At the r2SCAN ΔSCF on r2SCAN+rVV10 geometries level, a Hf atom (bonded to 4 N, and to As of the surface) of intact adsorbed Hf(NMe2)4 on clean (110)-oriented GaAs surface (coverage 0.74 per nm²) (remark: not checked against measurements; less sure for a transition metal in a compound) shows a Hf 4f7/2 binding energy shift relative to Hf bonded to 4 N in gas-phase Hf(NMe2)4 of 0.77 eV, an initial-state contribution to the Hf 4f7/2 core-level shift relative to Hf bonded to 4 N in gaseous Hf(NMe2)4 of 2.32 eV and a final-state relaxation contribution to the Hf 4f7/2 XPS shift relative to Hf bonded to 4 N in the gas-phase Hf(NMe2)4 molecule of -1.55 eV.